| formula | space group | functional | result |
|---|---|---|---|
| Co3CrO8 | C2/m, monoclinic | r²SCAN+U+rVV10 | elastic tensor component C46 36.7 GPa |
| Au2CaPd5 | I4/mmm, tetragonal | r2SCAN | Pd 4d electron count per atom (filled states) 9.5; occupied Pd 4d band center relative to the Fermi level -2.18 eV; Au 5d electron count per atom (filled states) 9.7; occupied Au 5d band center relative to the Fermi level -4.20 eV |
| ScAu | P21/m | r2SCAN | L* (CIELAB colour) 78; a* (CIELAB colour) 1; CIE b* 16; chroma C* 16 |
| Ba2OSc2Si2 | I4/mmm, tetragonal | r²SCAN+rVV10 | mean atoms-in-molecules (AIM) charge on Ba 1.16 e; mean atoms-in-molecules (AIM) charge on Sc 1.63 e; mean atoms-in-molecules (AIM) charge on Si -2.05 e; mean atoms-in-molecules (AIM) charge on O -1.48 e |
| B4Co6HfLa | Pmmm, orthorhombic | r2SCAN | DOS(E_F) 0.21 per eV per atom |
| F4Fe | P21/c, monoclinic | r²SCAN+U+rVV10 | elastic tensor component C44 52.8 GPa; elastic tensor component C55 23.6 GPa; elastic tensor component C66 21.7 GPa; elastic tensor component C15 -2.5 GPa; elastic tensor component C25 -11.4 GPa; elastic tensor component C35 -18.8 GPa |
| AgBa2Co3F12 | C2/m, monoclinic | HSE06 | calculated bandgap 2.12 eV |
| C12H14ClN4O7Re | P-1, triclinic | r²SCAN+rVV10 | average Bader volume of Re 13.6 Å³; average Bader volume of C 9.6 Å³; average Bader volume of O 18.2 Å³; average Bader volume of N 13.6 Å³; average Bader volume of H 5.7 Å³; average Bader volume of Cl 5.5 Å³ |
| stannite Cu2Se4SnZn | - | r2SCAN | small-sphere absorption in water over the 400–700 nm range 7.7 μm²/μm³; small-sphere absorption in water over the 700–1350 nm range 4.6 μm²/μm³ |
| O7P2SnZn | P-1, triclinic | r2SCAN | compression modulus 31 GPa |
| Ca2Rh3AlSi4 | P-4m2 | r2SCAN | rigidity modulus 39.3 GPa; Young's modulus E 107 GPa; Poisson's ratio 0.36; volumetric mass density 5.18 g/cm3; bulk modulus −V(∂P/∂V) 123 GPa; universal anisotropy index (5G_V/G_R + K_V/K_R − 6) 0.38 |
| AsSiZr4 | P4/mcc, tetragonal | r2SCAN | compression modulus 132 GPa |
| IMnO6Tl | P312, trigonal | r2SCAN | calculated bandgap 1.80 eV |
| AuSnU | P63/mmc, hexagonal | r2SCAN | volumetric mass density 12.5 g/cm3 |
| Cl6SnTlV | P312, trigonal | r²SCAN+U+rVV10 | hole effective density of states (Nv) at 300 K 7.8e+19 per cm³; VB1–VB2 splitting in the spin channel of the VBM 0.58 eV; magnitude of the VBM offset between spin channels 0.49 eV |
| BaCa2F10Sr2 | I4/mmm, tetragonal | r²SCAN shifted to the HSE06 gap | static refractive index n(0) 1.47; electronic contribution to the dielectric constant 2.17; index of refraction at 589 nm 1.48; long-wavelength refractive-index anisotropy 0.003; 589 nm birefringence 0.004; reciprocal dispersive power 100 |